Simulation summary

Calculations on Mg6Pt5Zn (space group P2/m) with r2SCAN yield an interband ε2 (0.5 eV) of 93, an interband ε2 (0.75 eV) of 69, an interband ε2 (1 eV) of 38, an interband ε2 (1.25 eV) of 24, an interband ε2 (1.5 eV) of 19 and an interband ε2 (2 eV) of 17.

With r2SCAN+U, we obtain for NaBaUO4 (space group I4mm) a magnetic moment of 0.00 μB per atom.

Calculations on K2O2Pt (space group Immm) with r2SCAN + SOC yield a valence spin splitting of 0.00 meV, a valence spin splitting coefficient α of 0.00 eV Å, a conduction spin splitting of 0.00 meV and a conduction spin splitting coefficient α of 0.00 eV Å.

With r2SCAN, we obtain for LaRuSn2 (space group Cmcm) an electrons per atom (filled shells, Sn 5s) of 1.3, a band centre from the Fermi level (filled shells, Sn 5s) of -7.70 eV, an electrons per atom (filled shells, Sn 5p) of 2.6 and a band centre from the Fermi level (filled shells, Sn 5p) of -2.73 eV.

With r2SCAN, we obtain for As3GaLa2Ni4 (space group P-4m2) an interband ε2 (3 eV) of 10 and an interband ε2 (5 eV) of 8.6.

With r2SCAN, we obtain for GaMg4Sn (space group C2/m) a colour CIELAB (L*) of 91, a colour CIELAB (a*) of -2, a colour CIELAB (b*) of -3 and a colour CIELAB (C*) of 3.

Calculations on SrMgZn2Ge2 (space group P-3m1) with HSE06 yield a calculated band gap of 0.00 eV.

Calculations on C28H32Cl2MnN8O2 (space group P-1) with r2SCAN+rVV10 yield a gap slope with pressure of -149 meV/GPa, a calculated gap slope with log volume of 2.02 eV, a calculated least direct gap slope with log volume of 1.92 eV, a log moment slope with log volume of -0.01 and a hydrostatic bulk modulus of 13.6 GPa.

Calculations on WMoRu6 (space group P-6m2) with r2SCAN yield a mean Bader charge (W) of 0.89 e, a mean Bader charge (Mo) of 0.84 e and a mean Bader charge (Ru) of -0.29 e.

With r2SCAN, we obtain for AcOP (space group Cmcm) a volume of 20.9 Å³ per atom.

Calculations on AgF6NiRu (space group P-31c) with r2SCAN+U yield a volume of 14.1 Å³ per atom.

With r2SCAN, we obtain for Mg4Rh5Sn (space group P4/mmm) a states at the Fermi level of 0.32 per eV per atom.